Computed values

the reaction NH2NH* → NH2N* + H* on N/Ti-terminated TiN(100)
functional: harmonic transition-state theory on rev-vdW-DF2
remark: this method missed its lab check on barriers
decadic logarithm of the forward rate coefficient in s⁻¹ at 200 °C: -2.5
decadic logarithm of the forward rate coefficient in s⁻¹ at 300 °C: 0.1
decadic logarithm of the forward rate coefficient in s⁻¹ at 400 °C: 1.9
lg(k$_{rev}$/s⁻¹) at 300 °C, site-normalised, unit coverages: 9.3

H$_{3}$PO$_{4}$-assisted Si(OH)$_{2}$F-NHSiH$_{3}$ + H2O reaction (aqueous Si–N cleavage, silicon nitride cluster model), 3 additional explicit water molecules, 1 M etchant, associative pathway, not the lowest path found
functional: r2SCAN-D4/SMD//B3LYP-D4
remark: this method missed its lab check; ωB97M-V's Si-N barriers are far below those from measured etch rates
overall free-energy barrier ΔG‡ (25 °C, largest climb from the reactants or any earlier minimum): 46.6 kJ/mol

gas-phase dissociative electron attachment e⁻ + InMe2(dmp) → InMe2 + dmp⁻, dmp: 3-dimethylaminopropyl
functional: r2SCAN-D4//ωB97X-D3(BJ)
remark: not checked against measurements
thermochemical threshold at 0 K: 3.07 eV

amorphous In-Ga-Zn oxide (In:Ga:Zn = 3:2:1), In atom (bonded to 5 O; to 4 O without the defect; 3.06 Å from the defect) at interstitial H (charge +1; as a hydroxyl; nearest metals In at 2.6 Å, Ga at 2.6 Å, In at 2.8 Å, In at 3.1 Å and In at 3.1 Å)
functional: HSE06 on r2SCAN geometries
remark: such values missed their lab check, which had only other elements; a learned potential made the glass; includes a lasting rearrangement of the glass
indium-115 quadrupolar coupling C_Q: -256 MHz

layered hexagonal (held flat) GaN with Gd on 8.33% of the cation sites, clamped to the wurtzite phase's (0001) plane at 0% biaxial strain, one quasi-random Ga44Gd4N48 cell
functional: r2SCAN+rVV10
effective coordination number of Ga: 3.1
mean bond length at Ga sites: 1.858 angstrom
effective coordination number of Gd: 4.2
mean bond length at Gd sites: 2.210 angstrom
effective coordination number of N: 2.9
mean bond length at N sites: 1.861 angstrom

gas-phase reaction HfI4 + Si(CH3)(OSiH3)3 → Hf(CH3)I3 + SiI(OSiH3)3, second reactant: a molecular model of a methyl; surface modeled: a low-k organosilicate
functional: transition-state theory with Eckart tunneling on r2SCAN-D4//ωB97X-D3(BJ)
remark: not checked against measurements; another of the model's groups binds in the highest saddle, which may lie too low
common logarithm of the high-pressure limiting rate coefficient in cm³ molecule⁻¹ s⁻¹ at 100 °C: -38.9
common logarithm of the high-pressure limiting rate coefficient in cm³ molecule⁻¹ s⁻¹ at 200 °C: -34.2
common logarithm of the high-pressure limiting rate coefficient in cm³ molecule⁻¹ s⁻¹ at 300 °C: -31.0
common logarithm of the high-pressure limiting rate coefficient in cm³ molecule⁻¹ s⁻¹ at 400 °C: -28.8

SrAu$_{5}$ (P6/mmm, #191), r2SCAN-relaxed structure
functional: DFT (PBEsol)
areal ballistic conductance for transport normal to the (0001) plane: 0.687 ×10¹⁵ S/m²
areal ballistic conductance for transport normal to the (10$\bar{1}$0) plane: 0.438 ×10¹⁵ S/m²
areal ballistic conductance for transport normal to the (11$\bar{2}$0) plane: 0.453 ×10¹⁵ S/m²
areal ballistic conductance for transport normal to the (10$\bar{1}$1) plane: 0.621 ×10¹⁵ S/m²

MoCl$_{4}$/CH$_{3}$OH process for Mo, MoCl$_{4}$(g) + 2 CH$_{3}$OH(g) → Mo(s) + 2 HCHO(g) + 4 HCl(g)
functional: CCSD(T) with measured sublimation enthalpies
enthalpy of reaction at 298 K: 1.29 eV

gas-phase reaction P(nPr)3 → P(nPr)2 + nPr
functional: ωB97M-V//PBE0-D3(BJ)
ΔH$_{diss}$(298 K) of the bond: 302.5 kJ/mol
Gibbs energy change on reaction at 298 K and 1 bar: 241 kJ/mol
Gibbs energy change on reaction at 500 K and 1 bar: 197 kJ/mol
Gibbs energy change on reaction at 700 K and 1 bar: 154 kJ/mol

Cu (Fm-3m), free-standing 0.62 nm thick (111) film, 3 atomic layers, with 9 N atoms/nm² adsorbed in an ordered layer on the top face, 300 K, current along [10-1]
functional: PBEsol on rescaled r2SCAN geometries
remark: not checked against measurements
width-normalized ballistic conductance: 5.43 G₀/nm
area-normalized ballistic conductance: 0.682 ×10¹⁵ S/m²
ballistic conductance per unit area normalised by its bulk value: 0.576
conductivity relative to bulk at the same constant relaxation time: 0.316
ballistic conductance normalised by that of the bare film for the same transport direction: 0.517

Si(100)-(2×1), with one NH2 and one H on each dimer, and every NH2 on the same side of the row, etch step (*Si)2(*SiH)Si(NH2) + HF(g) + H2O(g) → (*Si)2SiF(NH2) + *SiH2 + H2O(g) (HF breaking the Si-Si dimer bond, with H2O as the proton's relay), 1.18 nm² cell
functional: r2SCAN+rVV10
final-state length of the newly formed Si–F bond: 1.63 angstrom
final-state length of the newly formed Si–H bond: 1.48 angstrom

aqueous-phase reaction of H2O with SiH(SiH$_{3}$)(OH)-SiH$_{3}$ (Si cluster model) that breaks the Si-Si bond, associative pathway in pure water, 3 extra explicit H2O
functional: r2SCAN-D4/SMD//B3LYP-D4
remark: this method missed its lab check
overall free-energy barrier ΔG‡ (25 °C, largest climb from the reactants or any earlier minimum): 99.6 kJ/mol
decadic logarithm of the Eyring–Polanyi rate per bond in s⁻¹ at 25 °C in neat water: -4.7

one V atom on free-standing graphene with a divacancy rebuilt as three pentagons and three heptagons
functional: HSE06+rVV10 on r2SCAN+rVV10 geometries
remark: the same calculation in r2SCAN+rVV10 missed its lab check
adsorption energy at the most stable site, relative to the isolated atom (positive = bound): 2.89 eV
penetration transition-state energy vs. free atom: 0.47 eV
energy relative to an adatom on the pristine sheet at its deepest site: -2.13 eV
ΔE$_{TS}$ for passing through the sheet (ref. adatom on pristine sheet): 1.23 eV

monoclinic hafnium oxide (P2$_{1}$/c, #14), indium-on-hafnium substitution ($\mathrm{In_{Hf}}$), charge 0, spin 1/2, about C1 symmetry, nucleus: Hf with 7 O at 2.05 to 2.25 Å, 2.11 Å from the atom with the most spin
functional: hybrid DFT (HSE06)
remark: a lower, rearranged state exists; the isotropic part lacks core polarization
¹⁷⁷Hf A-tensor eigenvalue of smallest magnitude: -15.0 MHz
hafnium-177 hyperfine interaction tensor eigenvalue with the middle absolute value: -15.5 MHz
¹⁷⁷Hf principal hyperfine coupling constant (largest in magnitude): -17.2 MHz

zinc blende aluminum phosphide (F$\bar{4}$3m, #216), vacancy on the Al sublattice, defects of charge -3 at 1 × 10²⁰ cm⁻³, no scattering by free electrons or holes
functional: HSE06 (partly with r2SCAN force constants) + T-matrix and Boltzmann transport
remark: the same calculation in r2SCAN missed its lab check on dopants that give free carriers; the defect's scattering is probably a little low; the change in the bonds probably reaches beyond the atoms calculated; a lower structure may have been missed; this charge state may not be the stable one
lattice thermal conductivity suppression (1 − κ$_{L}$/κ$_{L}$,0) at 300 K: 59 %
defect-induced thermal resistivity at 300 K: 14 m K/kW

monoclinic (P21/c) Hf0.5Zr0.5O2 with Ba on 3.12% of the cation sites and compensating vacancies on 1.56% of the O sites, clamped to the polar phase's (111) plane at +2% biaxial strain, in its own lowest orientation, one quasi-random Zr16Hf15BaO63 cell
functional: r2SCAN+rVV10
effective coordination number of O: 3.3
mean bond length at O sites: 2.129 angstrom

Cu$_{2}$O(100) with 5.6 bridging OH/nm² (model of native copper oxide), MoCl5 adsorbed on a full inhibitor layer of acetic acid (bound by AcOH + OH* → C2H3O2* + H2O; 5.6 per nm²), less one molecule per cell,, in-plane cell area 1.43 nm²
functional: r2SCAN+rVV10
remark: not checked against measurements
molecular adsorption energy (negative if bound): -1.89 eV

gas-phase reaction B(OMe)3 + H2O → B(OH)(OMe)2 + MeOH
functional: transition-state theory on r2SCAN-D4//PBE0-D3(BJ)
remark: not checked against measurements; the barrier from the reactants' complex may be much higher
log10(k′/s⁻¹), with k′ the pseudo-first-order rate constant at 100 Pa co-reactant and 200 °C: -6.7
log10(k′/s⁻¹), with k′ the pseudo-first-order rate constant at 100 Pa co-reactant and 300 °C: -5.0
log10(k′/s⁻¹), with k′ the pseudo-first-order rate constant at 100 Pa co-reactant and 400 °C: -3.8

amorphous-phase Ga$_{2}$O$_{3}$, O atom (bonded to 3 Ga; 3.75 Å from the defect) at interstitial H (charge -1; as H on metal; nearest metals Ga at 1.6 Å, Ga at 2.1 Å, Ga at 2.8 Å, Ga at 2.8 Å and Ga at 3.5 Å)
functional: HSE06 on r2SCAN geometries
remark: such values missed their lab check; a learned potential made the glass; usually not the lowest form at this charge
¹⁷O quadrupole coupling constant (C_Q): 5.96 MHz

AlN with 16.7% cation-site B doping in the layered-hexagonal (h-BN-type) phase, layers held planar, -3% biaxial strain relative to the wurtzite phase's (0001) plane, one Al$_{40}$B$_{8}$N$_{48}$ SQS cell
functional: DFT (PBEsol)
remark: not checked against measurements
energy above the wurtzite film: 465.7 meV per formula unit

amorphous InGaZnO4 of low density (5.24 g/cm³), O vacancy holding one H (charge 0; as H on metal; the missing O was bonded to 1 In, 1 Ga and 1 Zn; nearest metals Ga at 1.9 Å, Zn at 2.3 Å, In at 2.3 Å, Zn at 2.7 Å and In at 3.2 Å)
functional: LAK on r2SCAN geometries
remark: not checked against measurements; a learned potential made the glass; it may ionize in a larger cell; this form is never the stable one in HSE06
standard deviation of the full EPR spectrum due to In, Ga and H hyperfine splittings: 720.1 mT
overall ESR hyperfine broadening from In, Ga and H nuclei (standard deviation σ, single dominant nucleus excluded): 11.0 mT
participation ratio P of the spin distribution (~170-atom cell, whole cell = 1): 0.025

C (Fd-3m), interstitial H, neutral, 1 unpaired electron, 1e20 defects/cm³
functional: PBEsol (partly with r2SCAN force constants) + T-matrix and Boltzmann transport
remark: the same calculation in r2SCAN missed its lab check; leaves out scattering by the defect's spin or reorientation; from a small supercell, whose images affect the defect strongly
lattice thermal conductivity suppression (1 − κ$_{L}$/κ$_{L}$,0) at 300 K: 48 %
defect-induced thermal resistivity at 300 K: 0.40 m K/kW

am-Al$_{2}$O$_{3}$ with a surface OH concentration of 7.2 per nm², surface Al atom (bonded to 5 O; 1.9 Å below the adsorbate-free surface's top heavy atom) beside intact adsorbed CF2, at a coverage of 0.90/nm²
functional: PBEsol ΔSCF on r2SCAN+rVV10 geometries
remark: its lab check passed, but had no case like this; one small patch, and a learned potential made the glass; the surface is metastable, as it has a lower form; at best metastable, as a reacted form is lower; a bond of the surface opens
Al 2p3/2 CLS relative to the substrate component: 0.51 eV

α-cristobalite SiO2(101) with 4.9 single silanols per nm², band of the bend of CH bonded to two C and Ru (mixed with the skeletal bend at CH bonded to two C and Ru; the 5th highest in wavenumber of 5 such; 6 modes per cell) at the reacting site after the step O-H* + Ru(EtCp)(dmpd) → O-Ru(EtCp)* + Hdmpd (dmpd = 2,4-dimethylpentadienyl), 1.6 nm² cell
functional: rev-vdW-DF2
remark: such values missed their lab check in r2SCAN+rVV10; the product may have lower forms
intensity-weighted mean harmonic frequency: 822 cm-1

interstitial F at the (211) twin boundary in θ-CuAl2, solute coverage 2.71 atoms/nm²
functional: DFT (r2SCAN)
remark: may include another fault beside the boundary
nearest-neighbour F–Al spacing (minimum): 1.83 angstrom
extra boundary-normal displacement of the grains compared with the clean boundary (positive = expansion): 0.17 angstrom

oxygen vacancy (V_O) in amorphous gallium zinc oxide with Ga:Zn = 5:1, mean for O sites in Ga2Zn2 coordination
functional: DFT (r2SCAN)
remark: a learned potential made the glass; not checked against measurements
relative site energy versus the average O site (q = +2): -0.02 eV

bare (110) face of GaAs, Ga atom (in C2H6Ga; bonded to 2 C, and to As of the surface) of reacted GaMe3 (split into C2H6Ga (on As) and CH3 (on Ga)), at a coverage of 0.74/nm²
functional: HSE06 ΔSCF on r2SCAN+rVV10 geometries
remark: not checked against measurements; other products may be lower
ΔBE(Ga 2p3/2) relative to Ga bonded to 3 C in GaMe3(g): -0.74 eV

W on In's site with added H near the interface of amorphous Al2O3 on amorphous In3GaZn2O8, 2.5 Å into the amorphous In3GaZn2O8 from interface 1
functional: DFT (r2SCAN)
remark: one site in one model; includes a wider rearrangement of the stack; not checked against measurements
E$_{b}$(H) at constant q = +2 (vs. free H atom, E$_{b}$ > 0 means bound): 2.99 eV

homogeneous gas-phase protolytic reaction between MoOF$_{4}$ and HCl producing MoOClF$_{3}$ and HF
functional: PBE0-D3(BJ)//ωB97X-D3(BJ)
remark: the same calculation in ωB97M-V missed its lab check on activation energies; part of the path wasn't followed, so the barrier may be higher
enthalpic barrier at 298 K from infinitely separated reactants along the singlet reaction path: 41.3 kJ/mol

molybdenum disilicide (I4/mmm, #139), vacancy-mediated gold diffusion, substitutional on the Mo site, paired with a Mo vacancy, chemical potentials limited by the elemental phases or spontaneous vacancy formation, competing compounds neglected
functional: PBEsol on r2SCAN geometries
remark: the same calculation in r2SCAN missed its lab check; may not be converged with the cell's size; an upper bound; diffusion in real samples may be far faster
Mo-rich activation energy for diffusion via equilibrium vacancies: 9.67 eV
Si-rich activation energy for diffusion via equilibrium vacancies: 7.87 eV

vapor-phase elimination of atomic F from MoH$_{2}$F to give MoH$_{2}$
functional: CCSD(T)//ωB97X-D3(BJ)
remark: not checked against measurements
BDE at 0 K: 5.19 eV

YAG (YAG), arsenic-on-oxygen substitution ($\mathrm{As_{O}}$), growth conditions chosen to minimise the dopant's formation energy, chemical potentials of 0 eV (As) and -4.3 eV (O) referenced to the elements
functional: r2SCAN with HSE06 band edges
remark: not checked against measurements
E$_{f}$(q = +2, E$_{F}$ = E$_{VBM}$): -0.51 eV
E$_{f}$(q = +1, E$_{F}$ = E$_{VBM}$): 2.18 eV
E$_{f}$(q = 0, E$_{F}$ = E$_{VBM}$): 5.75 eV
E$_{f}$(q = -1, E$_{F}$ = E$_{VBM}$): 9.79 eV
energy of defect formation with the Fermi level at the gap centre: 5.31 eV